Calculated properties

We ran transition-state theory on rev-vdW-DF2//r2SCAN+rVV10 on the reaction Mo(C6H6)2 → C12H11Mo* + H* (by C-H scission, on the surface's metal atoms) at a full inhibitor layer of acetylacetone (enol) (bound by Hacac → C5H7O2* + ½ H2; 3.4 per nm²), less one molecule per cell, on clean TiN (100) facet (A = 1.78 nm², P = 10 Pa) (remark: not checked against measurements; a structure isn't fully relaxed; from a constrained structure, not a true saddle; its electronic state is in doubt; the final products' energy is unknown; with estimated vibrations) and found that its log10(r_net / s⁻¹) per site at 150 °C, competing reactions neglected is -32.5, its log10(r_net / s⁻¹) per site at 250 °C, competing reactions neglected is -26.2 and its log10(r_net / s⁻¹) per site at 350 °C, competing reactions neglected is -22.0.

When the reaction O-H* + Hf(OtBu)4 → O-Hf(OtBu)3* + tBuOH (Hf(OtBu)4 = tetrakis(tert-butoxo)hafnium) at a full inhibitor layer of (dimethylamino)trimethylsilane (bound by SiMe3(NMe2) + H* → SiC3H9* + C2H7N; 2.8 per nm²), less one molecule per cell, on OH-terminated amorphous SiO2 (4.1 OH nm⁻²) (1.45 nm² periodic slab model) is calculated with HSE06-D3(BJ)//r2SCAN+rVV10 (remark: not checked against measurements; one patch of a glass that a learned potential made; the slab has a lower form), the transition-state level, with the zero of energy at the separated reactants is -0.22 eV, the surface reaction barrier starting from the adsorbed state is 0.79 eV, the adsorbed-product state energy with respect to the isolated reactants is -0.95 eV and the E(separated products) − E(separated reactants) is -0.43 eV.

When the gas-phase dissociation InMe2(nPr)⁺ → InMe2 + nPr⁺ (rearranged) is calculated with ωB97M-V//ωB97X-D3(BJ) (remark: not checked against measurements), the dissociation energy at 0 K is 2.07 eV.

We ran PBE0-D3(BJ)/SMD//B3LYP-D4 on the transformation of Hf(OH)3(OHf(OH)3) into HfCl(OH)3 and Hf(OH)4 by reaction with HCl under aqueous conditions (un-ionized molecules at 1 M in pure water, without explicit solvation) (remark: checked against only a few measurements) and found that its ΔG at 25 °C is -39.5 kJ mol⁻¹.